First-principles data

We ran HSE06 on a 2D form of CdBiSbTe4 (lattice parameters set to MnBiSbTe4 values) and found that its calculated smallest direct gap is 1.284 eV.
We ran GGA-PBEsol on Al2CS (P3m1) (-0.8% biaxial strain in the (11-20) plane) and found that its calculated smallest direct gap is 2.234 eV.